First-principles data

| compound | symmetry | case | theory | remark | substitution energy [eV] |
|---|---|---|---|---|---|
| beta-YDS | - | molybdenum incorporated on the yttrium sublattice (Mo_Y), 1 of 6 replaced | PBEsol | - | 6.80 |
| Au2AgSn | P4/mmm | Pt substituting for Ag, 1 in 8 | AM05 | doubtful: it includes the strain energy of another functional's geometry | -0.09 |
| stannite-type Cu2HgSe4Sn | - | boron incorporated on the tin sublattice (B_Sn), 1 of 4 replaced | r2SCAN | - | 1.31 |
| Mg4Ag3Ga | P4/mmm | In substituting for Mg (8-fold site), 1 in 16 | PBEsol | doubtful | 0.41 |
| FeNi5P | P4/mmm | manganese incorporated on the iron sublattice (Mn_Fe), 1 of 4 replaced | PBEsol | - | -0.21 |
| YRuCo2Ga4 | R-3m | Zn substituting for Ga (13-fold site), 1 in 16 | HSE06 | - | 0.78 |
| Ti4NiCu | P4/mmm | Zn substituting for Ni, 1 in 4 | MACE-MPA-0 (machine-learned potential) | - | 0.67 |
| Ge2SnTe3 | Cm | lithium incorporated on the germanium sublattice (Li_Ge) (site 4 of 4), 1 of 12 replaced | r²SCAN+rVV10+SOC | doubtful: it includes the strain energy of another functional's geometry | -1.74 |
| AsNb4Ni | P4/mcc | tantalum incorporated on the niobium sublattice (Ta_Nb), 1 of 16 replaced | PET-OMat-S (machine-learned potential) | - | 0.00 |
| CaPt2Y | Fm-3m | iridium incorporated on the platinum sublattice (Ir_Pt), 1 of 16 replaced | LDA | doubtful: it includes the strain energy of another functional's geometry | 1.13 |
| Ge3Ir4MgSr2 | P-4m2 | lithium incorporated on the magnesium sublattice (Li_Mg), 1 of 4 replaced | r2SCAN | - | 0.27 |
| AlCoIrTi | F-43m | manganese incorporated on the iridium sublattice (Mn_Ir), 1 of 8 replaced | r2SCAN | doubtful | 2.12 |
| Ag3GaIn2Se6 | C2 | zinc incorporated on the indium sublattice (Zn_In) (site 1 of 3), 1 of 4 replaced | PBEsol | - | 0.42 |
| n = 2 Ruddlesden–Popper O7Sr3Ti2 | - | cobalt incorporated on the titanium sublattice (Co_Ti), 1 of 4 replaced | LDA | doubtful: it includes the strain energy of another functional's geometry | 7.39 |
| Hf3Si2 | P4/mbm | copper incorporated on the hafnium sublattice (Cu_Hf) (6-fold site), 1 of 18 replaced | HSE06 | - | 3.03 |
| Ba2O6RuTa | Cmmm | chlorine incorporated on the oxygen sublattice (Cl_O) (next to 2 Ru), 1 of 18 replaced | PBEsol | doubtful: it relaxed to a cell whose proportions differ from the given one's by over 8% | 2.25 |
| NiAs-type CuSn | P63/mmc | scandium incorporated on the tin sublattice (Sc_Sn), 1 of 16 replaced | r2SCAN | doubtful | -0.58 |
| tetragonal strontium titanium oxide | I4/mcm | barium incorporated on the titanium sublattice (Ba_Ti), 1 of 8 replaced | MACE-MPA-0 (machine-learned potential) | - | 9.31 |
| Cd3SeTe2 | P-4m2 | iodine incorporated on the tellurium sublattice (I_Te) (site 2 of 3), 1 of 8 replaced | r²SCAN+rVV10+SOC | doubtful: it includes the strain energy of another functional's geometry | 0.82 |
| F2NaO2V | P21 | titanium incorporated on the vanadium sublattice (Ti_V), 1 of 4 replaced | r2SCAN | - | 0.27 |
| Pb4S3Se2Sn | Imm2 | bismuth incorporated on the lead sublattice (Bi_Pb) (site 4 of 4), 1 of 12 replaced | r2SCAN | - | 1.18 |
| AlB2-type YB2 | P6/mmm | Gd substituting for Y, 1 in 18 | MS1 | doubtful: it includes the strain energy of another functional's geometry | 0.35 |
| Hf2GaN | R-3m | Pb substituting for Hf, 1 in 14 | r2SCAN | - | 3.10 |
| Cu2HgGeSe2Te2 | C2 | In substituting for Hg, 1 in 4 | r²SCAN+SOC | doubtful: it includes the strain energy of another functional's geometry | -0.14 |